Compound & Space group & Case & Functional & Result \\
\hline
SrHfTeO6 & No. 149 & - & DFT (r2SCAN) & ρ_calc 6.14 g/cm3; energy relative to the most stable decomposition products 14 meV per atom; cohesive energy 5.63 eV atom⁻¹ \\
Sr2Be2O3Te & R32 & - & hybrid DFT (HSE06) & formation enthalpy -2.6 eV atom⁻¹ \\
NiGe2O6 & No. 62 & - & DFT (r2SCAN) & net spin moment 0.0 μB/atom \\
V2CAs2 & No. 194 & - & a learned potential, on a structure that the potential relaxed and DFT didn't & equilibrium volume V0 from ML force field relaxation only (no DFT relaxation) 13.48 Å³/atom; MLIP formation energy (MLIP-relaxed structure, no DFT relaxation) -0.311 eV atom⁻¹; MLIP energy above competing phases (MLIP-relaxed structure, no DFT relaxation) 187 meV per atom \\
CoGa2N3 & P-4m2 & neutral N vacancy, N-rich & DFT (r2SCAN) & defect formation enthalpy ΔHf 1.2 eV \\
BaZn3(NH2)3F5 & P1 & - & DFT (r2SCAN) & shear modulus of elasticity 8 GPa; Young's modulus E 22 GPa \\
CuPS & Pbcn & - & DFT (r2SCAN) & net spin moment 0.0 μB/atom \\
BaCa7Mn15BeP16 & No. 8 & - & DFT (r2SCAN) & shear modulus of elasticity 46 GPa; Young's modulus E 111 GPa \\